{"compound": "Be5Si2N6", "space_group": "Pmma", "method": "HSE06", "atomic volume [Å³ per atom]": 8}
{"compound": "hexagonal Tb₂Ni₆InAl₉", "space_group": "P6/mmm", "method": "r²SCAN", "room-temperature resistivity [uOhm cm]": 14}
{"compound": "Nb2IrAl3", "space_group": "P63/mmc", "system": "gap: HSE06", "method": "PBEsol, with independent particles", "layer thickness d (OD = 3, λ = 193 nm) [nm]": 51, "thin-film refractive index (n) at λ = 193 nm": 1.90, "extinction coefficient k of the film at 193 nm": 2.07}
{"compound": "tetragonal Sc₄MgHfOs₄", "space_group": "P4/m", "method": "r2SCAN, with independent particles", "extinction coefficient k of the film at 365 nm": 3.13, "thin-film refractive index (n) at λ = 365 nm": 2.79}
{"compound": "(101̄2)-oriented hexagonal Zr₃BSe₂ surface", "space_group": "P6₃/mmc", "method": "r²SCAN", "γ_surf [J m⁻²]": 1.7}
{"compound": "monoclinic TlSbO₂", "space_group": "C2/c", "method": "r²SCAN", "modulus of rigidity [GPa]": 12, "elastic modulus (E) [GPa]": 29}
{"compound": "tetragonal BiOCl (bismuth(III) oxychloride)", "space_group": "P4/ncc", "system": "scheme: MBD-FI, parts: layers", "method": "HSE06 without dispersion (on r2SCAN+rVV10's structures)", "HSE06 interlayer binding energy without van der Waals correction [meV/Å²]": -2.5}
{"compound": "Na2LiCl2", "space_group": "P-3m1", "method": "r2SCAN+rVV10", "atomic volume [Å³ per atom]": 23}